Formula	Symmetry	Theory	Color coordinate L*	CIE 1976 a* coordinate	Color parameter b*	Chroma in the CIE L*a*b* colour space
Ti3NbRu4	Pmmm	r2SCAN	81	1	-4	4
Sr3CaSb2	Immm	r2SCAN+rVV10	62	0.00	-13	13
RhAuIn2	P4/mmm, No. 123	r2SCAN	81	-3	7	8
SrCa2MgAg4	R-3m	r2SCAN	88	0.00	-1	1
Ag3Zn2	C2/c, No. 15	r2SCAN	91	0.00	9	9
SrNi2Ge2	I4/mmm, No. 139	r2SCAN	71	-4	-4	5
NbRuPtGa	I-4m2, No. 119	r2SCAN	79	-1	-1	1
TiPtZn	P63/mmc, No. 194	r2SCAN	83	-4	7	8